DFT results

HISS gives a neutral In-on-Y antisite defect (InY) in cubic In<sub>7</sub>Y (Fm-3m) (32-atom supercell) a density of states within about 0.4 eV of the Fermi level of 0.419 states/eV per atom.
DFT-PBEsol gives the (010) surface of orthorhombic In<sub>5</sub>AgLa<sub>6</sub> (Cmmm) (8.2 Å thick film) a work function of 3.44 eV.
DFT-PBEsol predicts that a neutral vacancy on the Mg sublattice (VMg) in hexagonal SnLaMg (P6<sub>3</sub>/mmc) (36-atom supercell) has a density of states within about 0.4 eV of the Fermi level of 0.525 states/eV per atom.
DFT-PBEsol predicts that trigonal InGeO<sub>3</sub> (P-31m) has an elastic constant C13 of 67.57 GPa, an elastic constant C33 of 138.8 GPa, an elastic constant C44 of 30.22 GPa, a Poisson's ratio (Hill average) of 0.322, a longitudinal speed of sound in a polycrystal of 5.564 km/s and a transverse speed of sound in a polycrystal of 2.851 km/s.